Calculated properties

With MACE-MPA-0 (machine-learned potential), we obtain for HfTiSi in P4/nmm, no. 129 an elastic constant C44 of 57.76 GPa and a Poisson's ratio (Hill average) of 0.312.